Calculated properties

intermetallic YCuIn4 (Cmcm) by DFT (r2SCAN) -> absorption of a small sphere in water (400 to 700 nm) 11 μm²/μm³, absorption of a small sphere in water (700 to 1350 nm) 3.4 μm²/μm³
strontium tungsten oxide (Sr2WO5) (Cmcm) by DFT (r2SCAN) -> nearest neighbours (W–O) 1.85 Å, nearest neighbours (Sr–O) 2.37 Å